SrMgNiH4 (P213) by r²SCAN+rVV10, without spin-orbit coupling, averaged at 300 K => mean hole mass 2.24 mₑ
USb2O6 (No. 12) by r²SCAN+rVV10, averaged at 300 K => mean hole mass 1.01 mₑ